YTi2S4I in #123, -3% biaxial strain in the (001) plane, other dimensions held
functional: PET-OMAD-S (machine-learned potential)
strain energy Es: 33.05 meV/atom
direction-averaged in-plane stress σip (positive for tension): -7.735 GPa

Ti7Pb4 in #166
functional: r²SCAN
volume per atom: 19.8 A^3/atom

SnGeSi4N8 in #6
functional: GFN1-xTB (tight binding)
remark: without LO-TO splitting
highest optical phonon frequency at Γ: 909 cm⁻¹

AgAu3Al4O8 in #166
functional: BLYP+D3(BJ)
average electron effective mass: 0.57 m_e

In4AlSb5 in #166
functional: r²SCAN
mass per unit volume: 6.667 g/cm3
mean nearest-neighbor separation: 2.982 angstrom
length of lattice vector a: 4.266 angstrom
unit-cell parameter c: 51.93 angstrom
Al-site bond length averaged over the 6 nearest neighbours: 2.875 angstrom

Pb4SSe2Te in #115
functional: GGA-PBEsol
mass per unit volume: 6.011 g/cm3
mean nearest-neighbor separation: 2.918 angstrom
length of lattice vector a: 4.883 angstrom
unit-cell parameter c: 13.28 angstrom
Pb-site bond length averaged over the 4 nearest neighbours: 2.956 angstrom

Hf2SnS5Te in #156, +1.5% biaxial strain in the (0001) plane
functional: rev-vdW-DF2
average DOS within approximately ±0.2 eV of the Fermi level: 0.135 states/eV per atom
strain energy Es: 3.791 meV/atom
direction-averaged in-plane stress σip (positive for tension): 1.841 GPa

molybdenum tetrabromide in #12, +1.6% uniaxial strain along [001]
functional: r²SCAN
highest spin moment of any atom: 0.831 Bohr magnetons